First-principles data

Compound  Symmetry  Case  Method  Result
HfIr3  Pm-3m  -  LDA  mean density of states in a window of roughly ±0.2 eV centred on EF 0.672 states/eV per atom; average vF 5.238 10⁵ m/s
cinnabar-type mercury selenide  -  (11-20) plane strained biaxially by +1.5%  PBEsol+D3(BJ)  strain-induced change in total energy 2.281 meV/atom; average in-plane normal stress (+ tensile, − compressive) 1.136 GPa
Ba2CaBi2  P-3m1  -  PBEsol  elastic constant C44 13.22 GPa; maximum zone-centre phonon frequency ω_max of the modelled cell 122.1 cm^-1; energy relative to the composition-weighted average of Ba3Bi2 and Ca3Bi2 in their P-3m1 forms 50.71 meV/atom; Poisson's ratio from the Hill-averaged bulk and shear moduli 0.346; polycrystalline P-wave velocity 2.580 km s⁻¹; transverse sound velocity vt of the polycrystalline aggregate 1.252 km s⁻¹
orthorhombic HgZnCu2La  F222  -  AM05  mean density of states in a window of roughly ±0.4 eV centred on EF 0.587 states/eV per atom
NaIrS2  P-3m1  -  evGW0@r2SCAN  calculated Eg 2.09 eV
CaCdZn2S4  Amm2  +1.5% uniaxial strain along [100]  PBEsol  minimum optical phonon frequency ω_min at the Γ point (imaginary modes negative) 47.48 cm^-1; mean electronic dielectric constant ε∞ 5.671; mean long-wavelength refractive index 2.381
AsSeBr  R3m  -  rev-vdW-DF2  calculated min. direct gap 1.161 eV
cubic SnCa6O8  Fm-3m  pressure: 1.5 GPa  PET-OMat-S+D3(BJ) (machine-learned potential)  lattice thermal conductivity (κxx + κyy + κzz)/3 at 300 K 9.247 W m⁻¹ K⁻¹; directionally averaged lattice thermal conductivity at 300 K without isotope scattering 9.392 W m⁻¹ K⁻¹